Computed values

When the MgBeSi2As4(110) surface (I-4, tetragonal) is calculated with DFT-r2SCAN, the surface energy γ is 0.79 J m⁻².